First-principles data

crystal, space group, theory, result
Cu2RuGa, P4/mmm, DFT-r2SCAN, log moment slope with log volume 1.94; hydrostatic bulk modulus 181 GPa
tetragonal LaRh₂Sn₂, "I4/mmm, tetragonal", DFT-r2SCAN, absorption of a small sphere in water (400 to 700 nm) 19 μm²/μm³; absorption of a small sphere in water (700 to 1350 nm) 7.4 μm²/μm³
InSbSe, Cm, r2SCAN+rVV10, hole mass (at 6° from the normal to the ab plane) 0.23 m_e; hole mass (along b) 0.81 m_e; hole mass (at 6° from a) 2.3 m_e
trigonal Pb₃Zn₃PoO₆(PO₄)₂, "P321, trigonal", DFT-r2SCAN, mean Bader basin volume (Pb) 22.6 Å³; mean Bader basin volume (Zn) 10.2 Å³; mean Bader basin volume (P) 2.9 Å³; mean Bader basin volume (Po) 11.6 Å³; mean Bader basin volume (O) 14.9 Å³